cubic YNiAuIn (#216) | DFT-r2SCAN | Y 4d partial density of states at the Fermi level per eV per Y atom: 0.64 | Ni 3d partial density of states at the Fermi level per eV per Ni atom: 0.79 | Au 5d partial density of states at the Fermi level per eV per Au atom: 0.11 | In 5s partial density of states at the Fermi level per eV per In atom: 0.038 | In 5p partial density of states at the Fermi level per eV per In atom: 0.48
trigonal Ni2ZnGe2 (#164) | DFT-r2SCAN | Zn quadrupolar coupling constant CQ (absolute value): 24.8 MHz | position of the highest-frequency peak in the zinc NQR spectrum: 7.43 MHz | Vzz(Ge): -11.4 ×10²¹ V/m² | (Vxx − Vyy)/Vzz at the Ge site: 0.00 | Ge quadrupolar coupling constant CQ (absolute value): 53.9 MHz | position of the highest-frequency peak in the germanium NQR spectrum: 8.99 MHz